* zinc-blende magnesium telluride: PBEsol, Reuss's bound at 300 K PBEsol-calculated K_Reuss at 300 K 35.5 GPa